First-principles data

Compound, Space group, Theory, Formation energy [eV/atom]
BaBiO3, P-3, r2SCAN, -1.83